DFT results

1T-SnS2 (monolayer, free-standing), defect: Y adatom; r2SCAN+rVV10 with spin–orbit coupling (remark: such values missed their lab check); transition level above valence band (+2/+1) -0.09 eV; transition level below conduction band (+2/+1) 2.05 eV; transition level relative to the vacuum level (+2/+1) -7.20 eV
4H-silicon carbide in P63mc, Ti interstitial (Ti_i), lowest formation energy configuration for each q; DD-r2SCAN (remark: the spin is unsure; not checked against measurements); transition level above valence band (+1/0) 2.91 eV; pressure coefficient of the transition level's height above the valence band (+1/0) 2 meV/GPa; pressure coefficient of the transition level's depth below the conduction band (+1/0) 1 meV/GPa
free-standing 2H-WSe2 monolayer containing Co_W beside V_Se; r2SCAN+rVV10 (remark: such values missed their lab check); transition level above valence band (-1/-2) 1.87 eV; transition level below conduction band (-1/-2) -0.17 eV; transition level relative to the vacuum level (-1/-2) -3.47 eV
ferroelectric orthorhombic hafnium oxide, O monovacancy (V_O), 4-coordinate O site, mean O–Hf bond length 2.18 Å, spin-only moments 1 μB (charge +1) and 0 μB (charge 0), charge +1 in a higher-lying local minimum; HSE06; transition level above valence band (+1/0) 3.85 eV; transition level below conduction band (+1/0) 2.24 eV
alpha-Al2O3 in R-3c, Ru on Al's site, net spin 0 μB at charge -1 and 1 μB at charge -2; DD-r2SCAN (remark: one charge is never the lowest (negative U)); transition level above valence band (-1/-2) 8.83 eV; transition level below conduction band (-1/-2) 1.32 eV
β-gallium oxide in C2/m, substitutional C on the O site (C_O), 3-coordinate O site, mean O–Ga bond length 1.91 Å, spin-only moments 1 μB (charge +3) and 0 μB (charge +2), charge +3 in a higher-lying local minimum; r2SCAN (remark: it has rearranged away from the named sites; one charge is never the lowest (negative U); this method missed its lab check); transition level above valence band (+3/+2) 0.82 eV; transition level below conduction band (+3/+2) 2.20 eV
monoclinic arsenic triselenide in P21/c, substitutional Ga on the As site (Ga_As), 4e position, CN = 3 (Se), average neighbour distance 2.42 Å; r2SCAN+rVV10 with HSE06 band edges (remark: a charge may not be stable; a lower state may be missing); transition level above valence band (0/-2) 1.92 eV; transition level below conduction band (0/-2) 0.08 eV
ZrO2 in P42/nmc, Si on O's site; DD-RSH-CAM (remark: an unsure finite-size correction); transition level above valence band (+6/+4) 5.18 eV; transition level below conduction band (+6/+4) 1.49 eV
N_Zr in free-standing monolayer β-ZrNCl; rev-vdW-DF2 (remark: such values missed their lab check); transition level above valence band (-1/-2) 2.35 eV; transition level below conduction band (-1/-2) -0.43 eV; transition level relative to the vacuum level (-1/-2) -4.53 eV; transition level above valence band (+1/-1) 0.94 eV; transition level below conduction band (+1/-1) 0.97 eV; transition level relative to the vacuum level (+1/-1) -5.94 eV
gallium nitride, substitutional C on the N site (C_N); DD-RSH-CAM (remark: this method missed its lab check); transition level above valence band (+1/0) 0.58 eV; transition level below conduction band (+1/0) 3.05 eV; transition level above valence band (0/-1) 1.20 eV; transition level below conduction band (0/-1) 2.43 eV [experiment: GaN (P63mc): defect level above the valence band 0.29 eV (film, for C, donor, (+1/0) transition, C on N site, MOCVD p-type, DLTS), defect level above the valence band 0.89 eV (for C, acceptor, N site), defect level below the conduction band 3.28 eV (for C, acceptor, C on N site related, n-type GaN, DLOS)]
zinc-blende cadmium sulfide in F-43m, substitutional Ge on the S site (Ge_S); r2SCAN with HSE06 band edges (remark: an unsure finite-size correction); transition level above valence band (+4/+2) 0.71 eV; transition level below conduction band (+4/+2) 1.40 eV
O-adatom defect on free-standing monolayer PdSe2 in the pentagonal phase; dielectric-dependent range-separated hybrid r2SCAN (remark: a charge is only barely stable; such values missed their lab check); transition level above valence band (0/-1) 2.72 eV; transition level below conduction band (0/-1) 0.08 eV; transition level relative to the vacuum level (0/-1) -3.58 eV